Calculated properties

Within DFT-r2SCAN, Pa2O2Se in #164 is found to have a magnetization M of 0.0 μB/atom.

Within r2SCAN+rVV10, MnZn4Po5 in #82 is found to have a magnetization M of 0.0 μB/atom.

NiIrS4 in #14 was studied in DFT-r2SCAN, where its magnetization M equals 0.0 μB/atom.

Within DFT-r2SCAN, CaNiPt in #74 is found to have a magnetization M of 0.0 μB/atom.

CsUCl5 in #15 was studied in r2SCAN+U, where its magnetization M equals 0.0 μB/atom.

Sc2ZrFe in #44 was studied in DFT-r2SCAN, where its magnetization M equals 0.0 μB/atom.

Ba3MgRu2O9 in #164 was studied in DFT-r2SCAN, where its magnetization M equals 0.0 μB/atom.

CsUSe3 in #221 was studied in r2SCAN+rVV10, where its magnetization M equals 0.0 μB/atom.

Within DFT-r2SCAN, CrMn4Co3 in #123 is found to have a magnetization M of 1.6 μB/atom.

Sr6InRu2O12 in C2/m was studied in DFT-r2SCAN, where its magnetization M equals 0.2 μB/atom.

Within r2SCAN+U, KPbCrF6 in #163 is found to have a magnetization M of 0.3 μB/atom.

Hf3NbMn8 in #156 was studied in DFT-r2SCAN, where its magnetization M equals 0.0 μB/atom.

Within r2SCAN+U+rVV10, TlSrFeCl5 in #15 is found to have a magnetization M of 0.5 μB/atom.

LaPuN2 in #166 was studied in DFT-r2SCAN, where its magnetization M equals 0.0 μB/atom.

Ba3U2VS9 in #164 was studied in r2SCAN+rVV10, where its magnetization M equals 0.0 μB/atom.

BaGd2Te4 in Pnma was studied in r2SCAN+rVV10, where its magnetization M equals 0.0 μB/atom.